ordered ZrS1.5Se0.5 [P3m1] / GW (G0W0 from PBE) / theoretical Eg^dir: 1.844 eV
ScIn2GaO6 [R3] / PBE0 / theoretical Eg^dir: 4.540 eV
HfTiZr2O8 [P-1], -3% biaxial strain in the (001) plane / DFT (PBEsol) / theoretical Eg^dir: 2.520 eV
LiAlTi2O6 [Pmm2], at 3 GPa / DFT (PBE) / theoretical Eg^dir: 2.890 eV
InAlO3 [R3c] / DFT (PBE) / theoretical Eg^dir: 2.308 eV
spinel CdAl2O4 [Fd-3m], +0.8% uniaxial strain along [001] / HSE06@PBE / theoretical Eg^dir: 4.391 eV
AlIn5N6 [P31m] / r2SCAN meta-GGA / theoretical Eg^dir: 0.513 eV
Cs3CdBr5 [I4/mcm], on the lattice of Cs3ZnBr5 / HSE06 hybrid DFT / theoretical Eg^dir: 4.376 eV
Sr4Hf3O10 [I4/mmm] / DFT (PBE) / theoretical Eg^dir: 3.882 eV
SiGe [Ama2], +2% uniaxial strain along [010], other dimensions held / GFN1-xTB (tight binding) / theoretical Eg^dir: 0.293 eV
Si2CN4 [Aea2], +1.2% biaxial strain in the (001) plane / GLLB-SC / theoretical Eg^dir: 7.143 eV
NaAgNb2O6 [R3] / GW (G0W0 from PBE) / theoretical Eg^dir: 3.576 eV
Mg4SSe3 [P-6m2] / SCAN / theoretical Eg^dir: 2.861 eV
ZrPtP2Cl2 [Pm], +1% uniaxial strain along [100], other dimensions held / rev-vdW-DF2 / theoretical Eg^dir: 0.193 eV
Al3PAs2 [Imm2], on the lattice of Ga3PAs2 / DFT (PBEsol) / theoretical Eg^dir: 1.432 eV
InBN2 [P-4m2], +1.5% uniaxial strain along [110] / GW (G0W0 from PBE) / theoretical Eg^dir: 1.322 eV